DFT results

alpha-gallium sesquioxide in R-3c, +1% uniaxial strain parallel to [0001] by HSE06@PBE => computed electronic band gap 4.4 eV; vs lab value: unstrained Ga2O3 (α, corundum, R-3c): band gap 5.1 eV